Q: What does HSE06 give for HfN5Y4 (space group I4/m)?
A: The mean density of states in a window of roughly ±0.2 eV centred on EF is 0.118 states/eV per atom.